1. MnHfTi4O12 in Cmmm: r²SCAN+U theoretical band gap 1.38 eV